Calculated properties

At the HSE06 level, As substituting for S in Cd3O2S in Cc (1 in 6) shows a calculated width of the largest electronic gap close to EF of 0.695 eV, a calculated energy gap between occupied and unoccupied states of 0.695 eV, a net magnetic moment of the simulation cell (spin only) of 1 μ_B and a maximum site-projected spin moment of 0.404 μ_B.

At the HSE06 level, Li2O in Pnma shows a calculated width of the largest electronic gap close to EF of 7.546 eV and a calculated energy gap between occupied and unoccupied states of 7.546 eV. When Li2O (Fm-3m) is measured, the band gap is 8.0 eV (single crystal).

According to LDA, the Vac_S^{0} defect in GaAlSeS in P3m1, no. 156 (36-atom host supercell) has a calculated width of the largest electronic gap close to EF of 0.647 eV and a calculated energy gap between occupied and unoccupied states of 0.647 eV.

At the r2SCAN+rVV10 level, the Fe_Sn defect in SrSnO3 (strontium tin oxide) in Imma, no. 74 (1/6 substitution) shows a calculated width of the largest electronic gap close to EF of 0.733 eV and a calculated energy gap between occupied and unoccupied states of 0.000 eV. Measurements on undoped SrSnO3 (Pnma) find a band gap of 3.93 eV.

According to r2SCAN, Bi3InS6 in Cmc21 has a calculated width of the largest electronic gap close to EF of 1.848 eV and a calculated energy gap between occupied and unoccupied states of 1.848 eV.

According to HSE06, the Va_V^{0} defect in CsVN2 in Fd-3m, no. 227 (32-atom host supercell) has a calculated width of the largest electronic gap close to EF of 0.660 eV, a calculated energy gap between occupied and unoccupied states of 0.000 eV, a net magnetic moment of the simulation cell (spin only) of 5 μ_B and a maximum site-projected spin moment of 0.490 μ_B.

According to HISS, SrPtTeO6 in P312, no. 149 has a calculated width of the largest electronic gap close to EF of 5.130 eV and a calculated energy gap between occupied and unoccupied states of 5.130 eV.

According to HSE06, Tl2Au4S3 in Pmmn, no. 59 has a calculated width of the largest electronic gap close to EF of 1.747 eV and a calculated energy gap between occupied and unoccupied states of 1.747 eV. In the lab, Tl2Au4S3 (phase not stated) shows a band gap of 1.63 eV (direct).